Computed values

compound & case & theory & remark & mean formation energy per adsorbate (0.6 per nm², against PH3(g) and H2(g)) [eV] & mean formation energy per adsorbate (2.5 per nm², against PH3(g) and H2(g)) [eV] & mean formation energy per adsorbate (7.6 per nm², against PH3(g) and H2(g)) [eV] & mean formation energy per adsorbate (10.1 per nm², against PH3(g) and H2(g)) [eV] & mean formation energy per adsorbate (12.6 per nm², against PH3(g) and H2(g)) [eV] & mean formation energy per adsorbate (13.9 per nm², against PH3(g) and H2(g)) [eV] \\
\hline
an adlayer of atomic P on Si-terminated MnP-type RhSi(011) (axes b < a < c) & 1.58 nm² cell & r²SCAN+rVV10//rev-vdW-DF2 & not checked against measurements & -0.96 & -0.98 & -0.66 & -0.68 & -0.61 & -0.57 \\